Calculated properties

MgZn3O4 in P-43m (-3% uniaxial strain along [001]) was studied in PET-MAD-S 1.6+D3(BJ) (machine-learned potential), where its total energy per atom referenced to zero strain equals 1.498 meV atom⁻¹ and its axial stress under uniaxial loading (tensile positive) equals -1.279 GPa.